## NiBa2Ge (R3m, rhombohedral)
PBEsol results
intrinsic resistivity at 300 K: 65 μΩ cm